Crystal	Space group	Theory	Mean distance from the Te site to its 4 nearest neighbours [Å]
InBiTe2	C2/c	r2SCAN	2.983